DFT results

Calculations on As1 Sb3 Te2 (P3m1, no. 156) with r2SCAN+D4 yield a bulk modulus of 33 GPa.
Calculations on MgHfO3 (R-3) with DFT (r2SCAN) yield a formation energy of -3.44 eV per atom.
Calculations on a (100) slab of Ge1 Li1 Mg1 Na1 Se4 (I-4, no. 82) with r2SCAN+rVV10 yield an ionization energy of 6.20 eV.
Calculations on H1 Lu1 O2 (Amm2, no. 38) with DFT (r2SCAN) yield a formation energy of -2.67 eV per atom.
With DFT (r2SCAN), we obtain for Ba3 O9 W2 (R-3c, no. 167) a density of 7.36 g/cm³, an energy above competing phases of 0 meV/atom and a cohesive energy of 6.32 eV/atom.
Calculations on Ca3 Ge5 La2 (Cmcm, no. 63) with DFT (r2SCAN) yield a formation energy of -0.82 eV per atom.
With DFT (r2SCAN), we obtain for Be3 Ca1 O4 (Ama2, no. 40) a formation energy of -2.97 eV per atom.
Calculations on a (110) slab of CsCl-type CoBe (NSP calculation) with DFT (r2SCAN) yield a work function of 5.07 eV.
Calculations on Ge13 Nd3 Ru4 (Pm-3n, no. 223) (compare: mixture) with LDA against the same mixture relaxed again yield an energy in LDA above the mixture of its competing phases of 37 meV per atom.
Calculations on Mg24 Si18 Sr5 (Cmmm, no. 65) with DFT-LDA yield a bulk modulus of 58 GPa.
With r2SCAN+rVV10, we obtain for a (0001) slab of C1 S7 Si1 Tl6 (R3, no. 146) (remark: may be polar) a surface energy of 0.29 J/m².
With the study of doping limits (r2SCAN+rVV10, against HSE06's band edges), we obtain for Bi1 In1 S3 (Pnma, no. 62) a n-type doping limit below the conduction-band bottom of 0.71 eV.